DFT results

According to dielectric-dependent r2SCAN hybrid on r2SCAN geometries, Ga on an interstitial site at the Shockley partial with a 90° angle between Burgers vector and dislocation line in Si (Fd$\bar{3}$m) (Burgers vector 1/6⟨112⟩, line along ⟨110⟩, glide plane (111), core structure: glide set, with the double-period reconstruction, one defect per 15.4 Å of line) (remark: the same calculation in r2SCAN missed its lab check) has an E$_{b}$ to the dislocation (q = +1, E$_{b}$ > 0 attractive) of 1.25 eV.